First-principles data

monoclinic Ca6MgSr3 [P2_1/m]; r2SCAN meta-GGA; field gradient Vzz (Mg): -0.45 ×10²¹ V/m²; field gradient's asymmetry (Mg): 0.51; quadrupole coupling size (Mg): 2.18 MHz; highest NQR line (Mg): 0.626 MHz
Ba2Hf7O16 [R-3]; r2SCAN meta-GGA; electron density of states mass: 4.5 m_e; effective density of conduction states at 300 K: 2.4e+20 per cm³; distance to the next conduction band: 0.49 eV; hole mass: 3.6 m_e; hole density of states mass: 4.2 m_e; effective density of valence states at 300 K: 2.2e+20 per cm³